{"compound": "a-Ge0.5Te0.23S0.27", "method": "r²SCAN with HSE06's shift", "remark": "a learned potential made the glass; this method failed a lab check: Tauc gap, between like materials", "calculated Tauc gap [eV]": 0.593}
{"compound": "amorphous Bi70Pb21Te9 oxide", "method": "r²SCAN with HSE06's shift", "remark": "a learned potential made the glass", "calculated Tauc gap [eV]": 3.04, "refractive index at 633 nm": 2.307}
{"compound": "a-HfLuZrOxNy (Hf:Lu:Zr = 71:18:11, O:N = 50:50)", "method": "DFT (r2SCAN)", "remark": "a learned potential made the glass", "static dielectric constant": 22.3}
{"compound": "a-Ta0.37La0.36Hf0.27O2.005", "method": "DFT (r2SCAN)", "remark": "a learned potential made the glass", "static dielectric constant": 20.4}
{"compound": "a-As0.4Se0.12S0.48", "method": "r²SCAN with HSE06's shift", "remark": "a learned potential made the glass", "refractive index at 1550 nm": 2.507}
{"compound": "a-Ge0.08As0.28Te0.4Se0.24", "method": "r²SCAN+rVV10", "remark": "a learned potential made the glass", "density [g/cm³]": 5.007, "Young's modulus [GPa]": 18.0, "mean coordination": 2.48, "mean bond length [Å]": 2.566, "formation energy [eV/atom]": 0.0258}
{"compound": "a-Ge0.36Te0.64", "method": "r²SCAN with HSE06's shift", "remark": "a learned potential made the glass", "refractive index at 1550 nm": 4.571}
{"compound": "a-B-C-Si-H (41 at.% C, 10 at.% Si and 7 at.% H, balance B, density 2.721 g/cm³)", "method": "r²SCAN+rVV10", "remark": "a learned potential made the glass", "Young's modulus [GPa]": 349, "mean bond length [Å]": 1.667, "formation energy [eV/atom]": 0.214, "pressure [GPa]": 12}
{"compound": "a-Si0.08As0.27Sb0.2Se0.45", "method": "r²SCAN with HSE06's shift", "remark": "a learned potential made the glass; this method failed a lab check: Tauc gap, between like materials", "calculated Tauc gap [eV]": 1.25}
{"compound": "amorphous Sb35Se40Te25", "method": "r²SCAN+rVV10", "remark": "a learned potential made the glass", "density [g/cm³]": 5.453, "Young's modulus [GPa]": 19.9, "mean bond length [Å]": 2.730, "formation energy [eV/atom]": -0.106}
{"compound": "amorphous Si52H48 at 2.115 g/cm³", "method": "r²SCAN with HSE06's shift", "remark": "a learned potential made the glass; this method failed a lab check: refractive index", "refractive index at 633 nm": 3.212}
{"compound": "a-Ge0.25Sb0.2Te0.22Se0.33", "method": "DFT (r2SCAN)", "remark": "a learned potential made the glass", "static dielectric constant": 25.2}